First-principles data

According to B2GP-PLYP-D3(BJ)//ωB97X-D3(BJ), the gas-phase electron-impact dissociative ionization AsCl2(SH) + e⁻ → Cl⁺ + AsCl(SH) + 2e⁻ (remark: not checked against measurements) has a reaction threshold energy from thermochemistry at 0 K of 15.97 eV.

At the B2GP-PLYP-D3(BJ)//ωB97X-D3(BJ) level, the NbFCl2 + F channel of gas-phase NbF2Cl2 dissociation (remark: not checked against measurements) shows a BDE(0 K) of 5.57 eV.

According to ωB97M-V//ωB97X-D3(BJ), gaseous PH2Ph (name: phenylphosphine) has a C(2p) character of the hole left by vertical ionisation of 90 %, a H(1s) character of the hole left by vertical ionisation of 5 % and a root-mean-square orbital radius r_rms of the electron removed by vertical ionization of 2.0 angstrom.

At the HSE06 (partly with r2SCAN force constants) + T-matrix and Boltzmann transport level, Na on Ga's site in wurtzite GaN (P63mc) (charge -2, no free-carrier scattering, averaged over directions) (remark: the same calculation in r2SCAN missed its lab check on dopants that give free carriers; the defect's scattering is probably a little low) shows a threshold defect concentration (10% decrease in lattice thermal conductivity κ_lat, 300 K) of 1.1e+19 cm^-3 and a threshold defect concentration (50% decrease in lattice thermal conductivity κ_lat, 300 K) of 1.4e+20 cm^-3.

At the r2SCAN-D4//ωB97X-D3(BJ) level, the gas-phase dissociation Ni(CO)2(NMe3) → Ni(CO)2 + NMe3 (remark: not checked against measurements) shows a BDE(0 K) of 1.24 eV.

According to transition-state theory on rev-vdW-DF2//r2SCAN+rVV10, the reaction Ta(NtBu)(NMe2)3 → Ta(NtBu)(NMe2)2* + NMe2* (Ta(NtBu)(NMe2)3 = (tert-butylimido)tris(dimethylamido)tantalum) at a full inhibitor layer of (dimethylamino)trimethylsilane (bound by SiMe3(NMe2) → SiC5H14N* + ½ H2; 2.0 per nm²), less one molecule per cell, on bare tungsten(110) (1.48 nm² supercell, gas pressure 10 Pa) (remark: not checked against measurements; the product can fall back, so it assumes a further step that takes 1 s; with estimated vibrations) has a log10(net TOF / s⁻¹) at 150 °C, without competing reactions of 0.0, a log10(net TOF / s⁻¹) at 250 °C, without competing reactions of -3.0 and a log10(net TOF / s⁻¹) at 350 °C, without competing reactions of -5.6.

At the ωB97M-V//ωB97X-D3(BJ) level, the exchange reaction TaBr5(g) + SiCl4(g) → TaBr4Cl(g) + SiBrCl3(g) (remark: not checked against measurements) shows a heat of reaction ΔH at 298 K of 2.9 kJ/mol, a Gibbs free energy of the products relative to the reactants at 100 °C and 1 bar of -4.5 kJ/mol, a Gibbs free energy of the products relative to the reactants at 200 °C and 1 bar of -6.5 kJ/mol, a Gibbs free energy of the products relative to the reactants at 300 °C and 1 bar of -8.7 kJ/mol and a Gibbs free energy of the products relative to the reactants at 400 °C and 1 bar of -10.8 kJ/mol.

According to optB88-vdW//rev-vdW-DF2, adsorbed Si atom on Ir(211) (remark: the same calculation in rev-vdW-DF2 missed its lab check) has an E_f (vs. SiH4(g), H2(g)) of -2.25 eV.

According to DFT (r2SCAN), an In atom (with a share of the trapped electrons; neighbours O at 2.13, 2.14, 2.18 and 2.49 Å; nearest metal In at 2.82 Å; 5.17 Å from the defect) at interstitial H (charge -1; as a hydroxyl; nearest metals In at 2.4 Å, Zn at 2.5 Å, In at 2.5 Å, In at 2.8 Å and In at 2.9 Å) in amorphous InGaZnO_x (In/Ga/Zn molar ratio 4/1/1) (remark: a learned potential made the glass; metals trap two of the electrons, and in HSE06 such forms are almost never as stable as charge +1; includes a lasting rearrangement of the glass) has a s-electron gain inside the atomic sphere vs. the same atom with no defect of 0.12.

At the DFT (LDA) level, Ga-substituted wurtzite Al0.75Sc0.25N (16.7% cation-site substitution) ((0001)-oriented film at -3% biaxial strain, single Al28Sc12Ga8N48 special quasirandom structure) (remark: not checked against measurements) shows a κ_⊥ (static, perpendicular to c, fixed strain) of 9.41 and an ε_∥(0) for E ∥ c at fixed strain of 11.07.

According to HSE06 on r2SCAN geometries, an O atom (bonded to 2 In and 1 Ga; 1.72 Å from the defect) at interstitial H (charge -1; as a hydroxyl; nearest metals Zn at 2.4 Å, In at 2.5 Å, In at 2.6 Å, In at 2.9 Å and In at 3.1 Å) in amorphous In-Ga-Zn oxide (In:Ga:Zn = 5:1:3) (remark: such values missed their lab check; a learned potential made the glass; it may ionize in a larger cell; metals trap two of the electrons, and in HSE06 such forms are almost never as stable as charge +1; includes a lasting rearrangement of the glass) has an oxygen-17 quadrupolar coupling C_Q of 3.82 MHz.

At the r2SCAN+rVV10 level, (Li, Ti)-codoped w-GaN with Li on 2.08% and Ti on 4.17% of cation sites (zero stress, one Ga45Ti2LiN48 special quasirandom structure (SQS)) shows an effective coordination number of Ga of 4.0, an average bond length of Ga of 1.944 angstrom, an effective coordination number of Ti of 4.0, an average bond length of Ti of 1.926 angstrom, an effective coordination number of Li of 4.0 and an average bond length of Li of 2.023 angstrom.

At the DFT (r2SCAN) level, Co on Al's site at the intrinsic stacking fault on (111) in Al (Fm-3m) shows a distance between cobalt and its closest atom, for Co on the site nearest the fault plane of 2.673 angstrom, a distance between Co and its closest neighboring atom, far from the fault of 2.731 angstrom and a defect relaxation volume away from the fault, in the bulk-like region of -10.7 Å3.

At the DFT (PBEsol) level, anatase-type TiO2 with Ti-site co-doping by 1 Zn and 2 Ta per 8 formula units (lowest-energy configuration found, zero stress, space group Cm, ideal anatase axes with a ≤ b) (remark: the same calculation in r2SCAN+rVV10 missed its lab check; the cell is polar, so this may be a frozen ferroelectric's response) shows a soft-mode frequency ω_s in the a direction of 50 1/cm, a polar soft-mode frequency ω_SM along b of 48 1/cm, a polar soft-mode frequency ω_SM along c of 282 1/cm, a relative contribution of the soft mode to the lattice dielectric constant along a of 0.30, a soft-mode fraction of the ionic dielectric constant along b of 0.13 and a soft-mode fraction of the ionic dielectric constant along c of 0.17.

At the DFT (r2SCAN) level, an O atom (bonded to 2 In and 1 Zn; to 3 In and 1 Zn without the defect; 2.85 Å from the defect) at an O vacancy holding one H (charge +1; as H on metal; the missing O was bonded to 2 In and 2 Zn; nearest metals In at 1.9 Å, Zn at 1.9 Å, In at 2.4 Å, Zn at 2.4 Å and Zn at 3.7 Å) in amorphous InGaZnO_x (In/Ga/Zn molar ratio 2/1/3) (remark: such values missed their lab check; a learned potential made the glass) shows an oxygen-17 quadrupolar coupling C_Q of -4.61 MHz and an EFG tensor asymmetry of 0.82.

At the transition-state theory on HSE06-D3(BJ)//r2SCAN+rVV10 level, the reaction Si(nPr)(OMe)3 → Si(nPr)(OMe)2* + OMe* (Si(nPr)(OMe)3 = trimethoxy(propyl)silane) on Cu2O(100) with 5.6 bridging OH per nm² (a model of copper's native oxide) (1.43 nm² cell, gas at 10 Pa) (remark: r2SCAN+rVV10 missed its lab check on sticking probabilities; a lower path may exist; with estimated vibrations) shows a log10 of the rate constant from the adsorbed state in s⁻¹ at 250 °C of -1.6.